Task: estimate the r2SCAN meta-GGA result for Fe incorporated on the Al sublattice (FeAl) in sapphire (Al2O3) (charge state +1, 2 unpaired electrons).
Answer: off-centre shift of iron relative to the lattice site 0.07 Å